First-principles data

With r2SCAN, we obtain for Th2Co2Au (space group Cmmm) an electrons per atom (filled shells, Th 6d) of 3.0, a band centre from the Fermi level (filled shells, Th 6d) of -2.56 eV, an electrons per atom (filled shells, Th 5f) of 0.6, a band centre from the Fermi level (filled shells, Th 5f) of -1.63 eV, an electrons per atom (filled shells, Co 3d) of 7.9 and a band centre from the Fermi level (filled shells, Co 3d) of -1.64 eV.
With r2SCAN, we obtain for La8Ir4Au (space group R-3m) a unscreened plasma energy of free electrons of 2.47 eV, a least unscreened plasma energy over polarisations of 2.12 eV, a lowest plasmon of 11.22 eV, a plasmonic quality −ε1/ε2 at 633 nm of 0.30, a sunlight absorbed by an opaque piece of 48 % and a daylight through a 10 nm film of 45 %.
Calculations on RbCe2Se3 (space group P63/mmc) with r2SCAN+rVV10 yield a mean Bader basin volume (Rb) of 28.6 Å³, a mean Bader basin volume (Ce) of 22.2 Å³ and a mean Bader basin volume (Se) of 37.1 Å³.
With HSE06, we obtain for Na3Cr2H9 (space group P-3m1) a calculated least direct gap of 5.02 eV.
Calculations on LaMnRuSi2 (space group I-4m2) with r2SCAN yield a site moments (La) of -0.07 μB, a site moments (Mn) of 3.12 μB, a site moments (Ru) of -0.13 μB and a site moments (Si) of -0.07 μB.
Calculations on Na2Ca3B5O8(SO4)2(OH)2Cl (space group C2/c) with r2SCAN yield a mean Bader basin volume (Na) of 9.0 Å³, a mean Bader basin volume (Ca) of 11.9 Å³, a mean Bader basin volume (H) of 2.0 Å³, a mean Bader basin volume (B) of 1.3 Å³, a mean Bader basin volume (S) of 3.4 Å³ and a mean Bader basin volume (Cl) of 29.5 Å³.
Calculations on TiNF (space group P4/nmm) with r2SCAN yield a nearest neighbours (Ti–F) of 1.78 Å and a nearest neighbours (Ti–N) of 2.00 Å.
Calculations on LaYAgAu (space group F-43m) with r2SCAN yield an electrons per atom (filled shells, Ag 4d) of 9.7, a band centre from the Fermi level (filled shells, Ag 4d) of -5.24 eV, an electrons per atom (filled shells, Au 5d) of 9.6 and a band centre from the Fermi level (filled shells, Au 5d) of -4.88 eV.
With r2SCAN, we obtain for La2RhAgC (space group P4/mmm) a unscreened plasma energy of free electrons of 3.88 eV, a least unscreened plasma energy over polarisations of 3.66 eV, a lowest plasmon of 7.75 eV, a plasmonic quality −ε1/ε2 at 633 nm of 0.10, a sunlight absorbed by an opaque piece of 47 % and a daylight through a 10 nm film of 30 %.
Calculations on FrAgCl4 (space group C2/c) with r2SCAN+rVV10 yield an electrons per atom (filled shells, Ag 4d) of 9.2, a band centre from the valence band top (filled shells, Ag 4d) of -3.75 eV, an electrons per atom (filled shells, Cl 3p) of 5.5 and a band centre from the valence band top (filled shells, Cl 3p) of -1.19 eV.
With r2SCAN, we obtain for Ba2RhAg (space group P2_1/m) a nearest neighbours (Rh–Ag) of 2.80 Å and a nearest neighbours (Ba–Rh) of 3.22 Å.
Calculations on K2PoTeO6 (space group Fm-3m) with HSE06 yield a calculated least direct gap of 3.22 eV, a calculated band gap with spin-orbit coupling of 1.69 eV and a calculated least direct gap with spin-orbit coupling of 2.96 eV.
Calculations on Sr2IrN (space group I-42d) with r2SCAN+rVV10 yield a plasma frequency of 4.01 eV, a rms Fermi velocity of 5.66 ×10⁵ m/s, a resistivity times mean free path of 18.7 ×10⁻¹⁶ Ω m², a lowest plasma frequency of 1.67 eV, a highest plasma frequency of 6.54 eV and a resistivity times mean free path along best axis of 7.43 ×10⁻¹⁶ Ω m².
Calculations on CdMn2SnCl8 (space group P2/m) with r2SCAN+U+rVV10 yield a hole mass (along [10−1]) of 0.72 m_e, a hole mass (along b) of 1.6 m_e and a hole mass (at 4° from [101]) of 5.1 m_e.
Calculations on RuPtAl2 (space group P4/mmm) with r2SCAN yield a plasma frequency of 4.97 eV, a rms Fermi velocity of 9.77 ×10⁵ m/s, a resistivity times mean free path of 20.0 ×10⁻¹⁶ Ω m², a lowest plasma frequency of 4.81 eV, a highest plasma frequency of 5.27 eV and a resistivity times mean free path along best axis of 17.8 ×10⁻¹⁶ Ω m².
Calculations on K3Y2BiS6 (space group C2/m) with r2SCAN shifted to the HSE06 gap with spin–orbit coupling yield a refractive index at 589 nm (perpendicular to the ab plane) of 2.36, a refractive index at 589 nm (along b) of 2.58 and a refractive index at 589 nm (along a) of 2.58.
With r2SCAN, we obtain for Mg5Ir2AgIn2 (space group P4/mbm) a states at the Fermi level per eV per atom of its element (Ir 5d) of 0.33, a states at the Fermi level per eV per atom of its element (Ag 4d) of 0.021, a states at the Fermi level per eV per atom of its element (In 5s) of 0.055 and a states at the Fermi level per eV per atom of its element (In 5p) of 0.43.
With r2SCAN, we obtain for Co2HfGe (space group Fm-3m) an electrons per atom (filled shells, Ge 4p) of 3.2 and a band centre from the Fermi level (filled shells, Ge 4p) of -4.33 eV.
Calculations on IrH2Br6 (space group C2/c) with r2SCAN+rVV10 yield an energy above hull of 46 meV/atom, a cohesive energy of 2.59 eV/atom, a density of 4.89 g/cm³ and a formation energy with spin-orbit coupling of -0.251 eV/atom.
With r2SCAN+rVV10, we obtain for C12H16Br2N2Na2O7S2 (space group C2) an elastic constant (C44) of 10.8 GPa, an elastic constant (C55) of 9.0 GPa, an elastic constant (C66) of 4.9 GPa, an elastic constant (C15) of -1.1 GPa, an elastic constant (C25) of -6.0 GPa and an elastic constant (C35) of -8.2 GPa.
With r2SCAN+rVV10, we obtain for Sc2BiTe (space group R3m) a bulk modulus of 65 GPa.
With r2SCAN+rVV10, we obtain for KBaVS4 (space group P2_1/m) a distance to the next valence band of 0.05 eV.
With r2SCAN, we obtain for Ba2ZnSn2 (space group C2/m) an interband ε2 (0.5 eV) of 10, an interband ε2 (0.75 eV) of 11, an interband ε2 (1 eV) of 12, an interband ε2 (1.25 eV) of 19, an interband ε2 (1.5 eV) of 19 and an interband ε2 (2 eV) of 25.
Calculations on Li(O2)4 (space group R-3m) with r2SCAN+rVV10 yield an absorption of a small sphere in water (400 to 700 nm) of 8.9 μm²/μm³ and an absorption of a small sphere in water (700 to 1350 nm) of 19 μm²/μm³.
In the lab, CoPd (phase not stated) shows a saturation moment per atom of 1.16 μB. Calculations on CoPd (space group R-3m) with r2SCAN yield a magnetisation of 1.00 T and a spin polarisation at Fermi level of -76 %.
With r2SCAN+rVV10, we obtain for KLaCdBr6 (space group P-31c) a volume of 36 Å³ per atom.
Calculations on C16H20MnN6O8 (space group P-1) with r2SCAN+rVV10 yield an elastic constant (C11) of 26.6 GPa, an elastic constant (C12) of 18.9 GPa, an elastic constant (C13) of 18.1 GPa, an elastic constant (C22) of 38.8 GPa, an elastic constant (C23) of 12.7 GPa and an elastic constant (C33) of 84.3 GPa.
With r2SCAN+rVV10, we obtain for C13H10CuN2O6 (space group P-1) an effective density of valence states at 300 K of 5.1e+20 per cm³, a distance to the next valence band of its spin of 0.00 eV and a distance to the valence top of the other spin of 0.38 eV.
Calculations on Gd2Rh5B4 (space group Fmmm) with r2SCAN yield an energy of formation of -0.8 eV per atom.
Calculations on Nb3MoSe8 (space group Pm) with r2SCAN+rVV10 yield a largest spin moment within a sphere of 0.50 μB.
With r2SCAN+rVV10, we obtain for Sb2S3 (space group C2/m) a mean Bader charge (Sb) of 1.23 e and a mean Bader charge (S) of -0.82 e.
Calculations on potassium electro-sodalite (K4Al3Si3O12) with r2SCAN yield an electrons outside the atoms per formula unit of 0.49.